We ran r2SCAN+rVV10 on 2L WSSe (SeWS–SWSe, AbA BcB stacking) (layers pressed together at 2 GPa, registry given from bottom to top, anions as capital letters) (remark: not checked against measurements) and found that its bottom-to-top interlayer electron transfer Δn is 3.26 ×10¹² cm⁻².